Within ωB97M-V//r²SCAN+rVV10, H2 adsorbed on OH-terminated a-Ta2O5 (4.7 groups/nm²) following O–H* + Ru(tmm)(CO)3(g) → O–Ru(CO)3(tmm·H)* (A = 1.27 nm² per cell) (remark: not checked against measurements; one patch of a glass that a learned potential made; the slab has a lower form) is found to have an E_ads of the molecule (negative = bound) of -0.38 eV. Within HSE06-D3(BJ)//r²SCAN+rVV10, MoO2Cl2 adsorbed on a full inhibitor layer of 1,2-ethanedithiol (bound by ethanedithiol + OH* → C2H5S2* + H2O; 2.7 per nm²) on amorphous Al2O3 film surface with an areal OH density of 7.2/nm² (A = 1.11 nm² per cell) (remark: not checked against measurements; includes a rearrangement of the surface; one patch of a glass that a learned potential made; the slab has a lower form) is found to have an E_ads of the molecule (negative = bound) of -1.32 eV. MoO2Cl2 adsorbed on a full inhibitor layer of 1,3-dimethylimidazol-2-ylidene (bound by IMe + H* → C5H9N2*; 0.7 per nm²) on amorphous SiO2 film surface with an areal OH density of 4.1/nm² (A = 1.45 nm² per cell) was studied in ωB97M-V//r²SCAN+rVV10 (remark: not checked against measurements; includes a rearrangement of the surface; one patch of a glass that a learned potential made; the slab has a lower form), where its E_ads of the molecule (negative = bound) equals -1.52 eV. Mo(CO)6 adsorbed on a full inhibitor layer of benzotriazole (bound by benzotriazole + NH2* → C6H4N3* + NH3; 3.4 per nm²) on amorphous Si3N4 film surface with NH2 and NH site densities of 4.3 and 4.3 nm⁻², respectively (A = 1.16 nm² per cell) was studied in ωB97M-V//r²SCAN+rVV10 (remark: not checked against measurements; one patch of a glass that a learned potential made; the slab has a lower form), where its E_ads of the molecule (negative = bound) equals -0.70 eV. Within r²SCAN+rVV10, 1-hexyne adsorbed on clean Mo(110) (A = 1.12 nm² per cell) is found to have an E_ads of the molecule (negative = bound) of -4.65 eV. Within rev-vdW-DF2//r²SCAN+rVV10, bis(cyclopentadienyl)ruthenium adsorbed on a full inhibitor layer of bis(dimethylamino)dimethylsilane (bound by SiMe2(NMe2)2 → SiC6H17N2* + ½ H2; 1.9 per nm²), less one molecule per cell, on clean Ru(0001) (A = 1.57 nm² per cell) (remark: not checked against measurements; it binds more strongly between the inhibitors) is found to have an E_ads of the molecule (negative = bound) of -0.91 eV. Within r²SCAN+rVV10, HfI4 adsorbed on clean (100)-oriented TiN surface (A = 1.16 nm² per cell) (remark: not checked against measurements) is found to have an E_ads of the molecule (negative = bound) of -3.93 eV. Within r²SCAN+rVV10, tetrakis(dimethylamido)hafnium adsorbed on a full inhibitor layer of (dimethylamino)trimethylsilane (bound by SiMe3(NMe2) + H* → SiC3H9* + C2H7N; 2.7 per nm²), less one molecule per cell, on amorphous WO3 with 4.1 OH per nm² (a model of tungsten's native oxide) (1.46 nm² cell) (remark: not checked against measurements; one patch of a glass that a learned potential made) is found to have an E_ads of the molecule (negative = bound) of -0.77 eV. Mo(C6H6)2 adsorbed on a full inhibitor layer of bis(dimethylamino)dimethylsilane (bound by SiMe2(NMe2)2 → SiC4H12N* + C2H6N*; 1.3 per nm²) on clean W(110) (A = 1.48 nm² per cell) was studied in rev-vdW-DF2//r²SCAN+rVV10 (remark: not checked against measurements; a structure isn't fully relaxed), where its E_ads of the molecule (negative = bound) equals -0.50 eV. Within r²SCAN+rVV10, NH3 adsorbed on a full inhibitor layer of aniline (bound by aniline → C6H6N* + ½ H2; 5.4 per nm²) on clean Cu(111) (A = 1.48 nm² per cell) (remark: this method missed its lab check on layers' densities and losses; the reference surface relaxed to a lower form) is found to have an E_ads of the molecule (negative = bound) of -0.27 eV. Within ωB97M-V//r²SCAN+rVV10, bis(cyclopentadienyl)dimethylhafnium adsorbed on a full inhibitor layer of aniline (bound by aniline + OH* → C6H6N* + H2O; 4.2 per nm²) on amorphous HfO2 film surface with an areal OH density of 6.7/nm² (A = 1.19 nm² per cell) (remark: not checked against measurements; one patch of a glass that a learned potential made) is found to have an E_ads of the molecule (negative = bound) of -0.80 eV.